[HSE06 hybrid DFT] Cs2TeCl4Br2 (I4/mmm): elastic stiffness coefficient c13 = 5.73 GPa, elastic stiffness coefficient c33 = 12.83 GPa, elastic stiffness coefficient c44 = 5.13 GPa, Poisson's ratio (Hill) = 0.266, speed of sound (longitudinal, polycrystalline) = 2.032 km/s, speed of sound (shear waves, polycrystal) = 1.147 km/s
[DFT (PBEsol)] ordered Cd0.5Hg0.25Zn0.25S (R3m): elastic stiffness coefficient c13 = 45.96 GPa, elastic stiffness coefficient c33 = 109.0 GPa, elastic stiffness coefficient c44 = 16.84 GPa, Poisson's ratio (Hill) = 0.363, speed of sound (longitudinal, polycrystalline) = 4.038 km/s, speed of sound (shear waves, polycrystal) = 1.873 km/s
[vdW-DF3-opt2] RbTlHfF6 (P312): elastic stiffness coefficient c13 = 12.55 GPa, elastic stiffness coefficient c33 = 15.28 GPa, elastic stiffness coefficient c44 = 8.44 GPa, Poisson's ratio (Hill) = 0.340, speed of sound (longitudinal, polycrystalline) = 2.386 km/s, speed of sound (shear waves, polycrystal) = 1.175 km/s
[DFT (PBEsol)] ordered BeSn0.5Si0.5P2 (I-4): elastic stiffness coefficient c13 = 58.09 GPa, elastic stiffness coefficient c33 = 143.8 GPa, elastic stiffness coefficient c44 = 71.23 GPa, Poisson's ratio (Hill) = 0.225, speed of sound (longitudinal, polycrystalline) = 7.030 km/s, speed of sound (shear waves, polycrystal) = 4.187 km/s
[DFT (PBEsol)] Sc2HfCu (P4/mmm): elastic stiffness coefficient c13 = 66.70 GPa, elastic stiffness coefficient c33 = 119.5 GPa, elastic stiffness coefficient c44 = 57.69 GPa, Poisson's ratio (Hill) = 0.283, speed of sound (longitudinal, polycrystalline) = 4.513 km/s, speed of sound (shear waves, polycrystal) = 2.481 km/s
[HISS] Al5P2AsBi2 (I-4m2): elastic stiffness coefficient c13 = 51.65 GPa, elastic stiffness coefficient c33 = 106.7 GPa, elastic stiffness coefficient c44 = 49.68 GPa, Poisson's ratio (Hill) = 0.260, speed of sound (longitudinal, polycrystalline) = 5.210 km/s, speed of sound (shear waves, polycrystal) = 2.969 km/s
[DFT (PBEsol)] ordered Mg0.5Zn0.25Hg0.25S (P-42m): elastic stiffness coefficient c13 = 54.34 GPa, elastic stiffness coefficient c33 = 75.97 GPa, elastic stiffness coefficient c44 = 28.49 GPa, Poisson's ratio (Hill) = 0.354, speed of sound (longitudinal, polycrystalline) = 4.665 km/s, speed of sound (shear waves, polycrystal) = 2.216 km/s
[DFT (PBEsol)] zinc metastannate (R32): elastic stiffness coefficient c13 = 110.7 GPa, elastic stiffness coefficient c33 = 248.0 GPa, elastic stiffness coefficient c44 = 52.55 GPa, Poisson's ratio (Hill) = 0.352, speed of sound (longitudinal, polycrystalline) = 6.023 km/s, speed of sound (shear waves, polycrystal) = 2.880 km/s
[SOGGA] Ca3Se2Te (P-3m1): elastic stiffness coefficient c13 = 32.77 GPa, elastic stiffness coefficient c33 = 79.28 GPa, elastic stiffness coefficient c44 = 39.70 GPa, Poisson's ratio (Hill) = 0.233, speed of sound (longitudinal, polycrystalline) = 4.651 km/s, speed of sound (shear waves, polycrystal) = 2.743 km/s
[DFT (PBEsol)] Al2WMo (P4mm): elastic stiffness coefficient c13 = 135.0 GPa, elastic stiffness coefficient c33 = 281.9 GPa, elastic stiffness coefficient c44 = 138.1 GPa, Drude plasma energy ħω_p averaged over directions = 4.462 eV, Drude ħω_p (ab-plane component) = 4.897 eV, intraband plasma energy for polarisation parallel to the c axis = 3.430 eV
[DFT (PBEsol)] Cs2TeN2 (R-3m): elastic stiffness coefficient c13 = 4.68 GPa, elastic stiffness coefficient c33 = 34.74 GPa, elastic stiffness coefficient c44 = 6.49 GPa, Poisson's ratio (Hill) = 0.267, speed of sound (longitudinal, polycrystalline) = 2.266 km/s, speed of sound (shear waves, polycrystal) = 1.278 km/s
[DFT (PBEsol)] ordered Cs0.5K0.5Br (R-3m): elastic stiffness coefficient c13 = 11.16 GPa, elastic stiffness coefficient c33 = 19.84 GPa, elastic stiffness coefficient c44 = 10.78 GPa, Poisson's ratio (Hill) = 0.290, speed of sound (longitudinal, polycrystalline) = 2.571 km/s, speed of sound (shear waves, polycrystal) = 1.397 km/s
[HSE06 hybrid DFT] ScZnIn2 (P4/mmm): elastic stiffness coefficient c13 = 42.56 GPa, elastic stiffness coefficient c33 = 129.1 GPa, elastic stiffness coefficient c44 = 47.83 GPa, Poisson's ratio (Hill) = 0.233, speed of sound (longitudinal, polycrystalline) = 4.406 km/s, speed of sound (shear waves, polycrystal) = 2.599 km/s
[DFT (PBEsol)] BaMgBiH (P3m1): elastic stiffness coefficient c13 = 19.22 GPa, elastic stiffness coefficient c33 = 33.49 GPa, elastic stiffness coefficient c44 = 28.68 GPa, Poisson's ratio (Hill) = 0.212, speed of sound (longitudinal, polycrystalline) = 3.273 km/s, speed of sound (shear waves, polycrystal) = 1.979 km/s
[DFT (PBEsol)] MgIn2GeN4 (I-42m): elastic stiffness coefficient c13 = 122.5 GPa, elastic stiffness coefficient c33 = 175.7 GPa, elastic stiffness coefficient c44 = 100.4 GPa, Poisson's ratio (Hill) = 0.302, speed of sound (longitudinal, polycrystalline) = 6.273 km/s, speed of sound (shear waves, polycrystal) = 3.338 km/s
[DFT (PBEsol)] VIrAl2 (P4/mmm): elastic stiffness coefficient c13 = 159.7 GPa, elastic stiffness coefficient c33 = 243.2 GPa, elastic stiffness coefficient c44 = 125.2 GPa, Drude plasma energy ħω_p averaged over directions = 4.859 eV, Drude ħω_p (ab-plane component) = 5.513 eV, intraband plasma energy for polarisation parallel to the c axis = 3.171 eV
[DFT (PBEsol)] K2GeH6 (P-3m1): elastic stiffness coefficient c13 = 8.74 GPa, elastic stiffness coefficient c33 = 31.45 GPa, elastic stiffness coefficient c44 = 11.76 GPa, Poisson's ratio (Hill) = 0.217, speed of sound (longitudinal, polycrystalline) = 4.164 km/s, speed of sound (shear waves, polycrystal) = 2.503 km/s
[DFT (PBEsol)] Ti3Pt3Ge2Si (I-4m2): elastic stiffness coefficient c13 = 141.8 GPa, elastic stiffness coefficient c33 = 230.4 GPa, elastic stiffness coefficient c44 = 88.93 GPa, Poisson's ratio (Hill) = 0.326, speed of sound (longitudinal, polycrystalline) = 5.172 km/s, speed of sound (shear waves, polycrystal) = 2.626 km/s
[DFT (PBEsol)] LiZn2GaO4 (I-42m): elastic stiffness coefficient c13 = 105.1 GPa, elastic stiffness coefficient c33 = 151.4 GPa, elastic stiffness coefficient c44 = 70.93 GPa, Poisson's ratio (Hill) = 0.337, speed of sound (longitudinal, polycrystalline) = 5.868 km/s, speed of sound (shear waves, polycrystal) = 2.913 km/s
[DFT (PBEsol)] CsLiZnSe2 (I-4m2): elastic stiffness coefficient c13 = 16.96 GPa, elastic stiffness coefficient c33 = 42.44 GPa, elastic stiffness coefficient c44 = 18.12 GPa, Poisson's ratio (Hill) = 0.225, speed of sound (longitudinal, polycrystalline) = 3.357 km/s, speed of sound (shear waves, polycrystal) = 1.999 km/s
[DFT (PBEsol)] CdIn2SiN4 (I-42m): elastic stiffness coefficient c13 = 133.1 GPa, elastic stiffness coefficient c33 = 189.8 GPa, elastic stiffness coefficient c44 = 98.88 GPa, Poisson's ratio (Hill) = 0.311, speed of sound (longitudinal, polycrystalline) = 6.160 km/s, speed of sound (shear waves, polycrystal) = 3.224 km/s
[r²SCAN+rVV10] In2CdF4 (I4/mmm): elastic stiffness coefficient c13 = 23.87 GPa, elastic stiffness coefficient c33 = 57.38 GPa, elastic stiffness coefficient c44 = 23.10 GPa, Poisson's ratio (Hill) = 0.274
[DFT (PBEsol)] Al2GeS (I-42d): elastic stiffness coefficient c13 = 50.10 GPa, elastic stiffness coefficient c33 = 100.2 GPa, elastic stiffness coefficient c44 = 42.64 GPa, Poisson's ratio (Hill) = 0.287, speed of sound (longitudinal, polycrystalline) = 6.026 km/s, speed of sound (shear waves, polycrystal) = 3.291 km/s
[HSE06 hybrid DFT] Ta2MoNi (P4/mmm): elastic stiffness coefficient c13 = 137.1 GPa, elastic stiffness coefficient c33 = 383.1 GPa, elastic stiffness coefficient c44 = 50.33 GPa, Poisson's ratio (Hill) = 0.362, speed of sound (longitudinal, polycrystalline) = 4.820 km/s, speed of sound (shear waves, polycrystal) = 2.243 km/s
[DFT (PBEsol)] Nb2PdC (R-3m): elastic stiffness coefficient c13 = 143.4 GPa, elastic stiffness coefficient c33 = 364.9 GPa, elastic stiffness coefficient c44 = 68.80 GPa, Poisson's ratio (Hill) = 0.339, speed of sound (longitudinal, polycrystalline) = 5.992 km/s, speed of sound (shear waves, polycrystal) = 2.961 km/s
[DFT (PBEsol)] CSi9 (I-4): elastic stiffness coefficient c13 = 74.49 GPa, elastic stiffness coefficient c33 = 183.6 GPa, elastic stiffness coefficient c44 = 88.89 GPa, Poisson's ratio (Hill) = 0.229, Vickers hardness (empirical model) = 10.90 GPa, speed of sound (longitudinal, polycrystalline) = 9.062 km/s
[SG4] NaCuC2 (P4/mmm): elastic stiffness coefficient c13 = 3.20 GPa, elastic stiffness coefficient c33 = 452.7 GPa, elastic stiffness coefficient c44 = 3.25 GPa, Poisson's ratio (Hill) = 0.281
[DFT (PBEsol)] Sr3S2Se (P-3m1): elastic stiffness coefficient c13 = 34.07 GPa, elastic stiffness coefficient c33 = 82.82 GPa, elastic stiffness coefficient c44 = 41.44 GPa, Poisson's ratio (Hill) = 0.234, speed of sound (longitudinal, polycrystalline) = 4.812 km/s, speed of sound (shear waves, polycrystal) = 2.837 km/s
[DFT (PBEsol)] RbSr2O6At (R-3): elastic stiffness coefficient c13 = 19.83 GPa, elastic stiffness coefficient c33 = 84.22 GPa, elastic stiffness coefficient c44 = 23.82 GPa, Poisson's ratio (Hill) = 0.280, speed of sound (longitudinal, polycrystalline) = 3.986 km/s, speed of sound (shear waves, polycrystal) = 2.203 km/s
[DFT (PBEsol)] RbNa2BN2 (I4/mmm): elastic stiffness coefficient c13 = 33.28 GPa, elastic stiffness coefficient c33 = 67.26 GPa, elastic stiffness coefficient c44 = 8.25 GPa, Poisson's ratio (Hill) = 0.340, speed of sound (longitudinal, polycrystalline) = 4.708 km/s, speed of sound (shear waves, polycrystal) = 2.320 km/s
[DFT (PBEsol)] Ir2CuAl (P4mm): elastic stiffness coefficient c13 = 222.3 GPa, elastic stiffness coefficient c33 = 274.3 GPa, elastic stiffness coefficient c44 = 173.1 GPa, Drude plasma energy ħω_p averaged over directions = 5.044 eV, Drude ħω_p (ab-plane component) = 5.864 eV, intraband plasma energy for polarisation parallel to the c axis = 2.749 eV
[PBEsol+D3] BaSe2S (P-42_1m): elastic stiffness coefficient c13 = 25.01 GPa, elastic stiffness coefficient c33 = 61.54 GPa, elastic stiffness coefficient c44 = 29.62 GPa, Poisson's ratio (Hill) = 0.253, speed of sound (longitudinal, polycrystalline) = 3.615 km/s, speed of sound (shear waves, polycrystal) = 2.078 km/s